Calculated properties

| Compound | Symmetry | Theory | Remark | Formation energy [eV per atom] |
|---|---|---|---|---|
| Sr2WO5 | C2/m | r2SCAN | doubtful: it includes the strain energy of another functional's geometry | -2.81 |
| Pb3SnO4 | Imma | LDA | doubtful: it includes the strain energy of another functional's geometry | -1.36 |
| Zr2W2C3 | R3m | PET-OMat-S (machine-learned potential) | - | -0.49 |
| Pt4Ni4Ge3V5 | Pm | RPBE | doubtful: it includes the strain energy of another functional's geometry | -0.26 |
| TiHf | Pmm2 | BLYP | - | 0.01 |
| Eu2MgSi2O7 | P-421m | PBE+U | - | -3.37 |
| PbGe9 | Imm2 | PET-OMat-S (machine-learned potential) | - | 0.07 |
| ZrNbF6 | Fm-3m | r2SCAN | - | -3.22 |
| GeSiO4 | F-43m | LAK | doubtful: it includes the strain energy of another functional's geometry | -2.38 |
| Nb4AlTe8 | F-43m | optB88-vdW | doubtful: it includes the strain energy of another functional's geometry | -0.46 |
| Sr2BiTaO6 | P4/mmm | PBE | - | -2.29 |
| barium zirconium sulfide | P63/mmc | PW91 | doubtful: it includes the strain energy of another functional's geometry | -2.02 |
| Cu2SnBi | P-6m2 | MACE-MPA-0 (machine-learned potential) | - | 0.05 |
| CdZnGe2O6 | R3 | PBEsol | doubtful: it includes the strain energy of another functional's geometry | -1.59 |
| SrPbHf2O6 | P4/nbm | PBEsol | - | -3.08 |
| WCu | Cmme | LDA | - | 0.23 |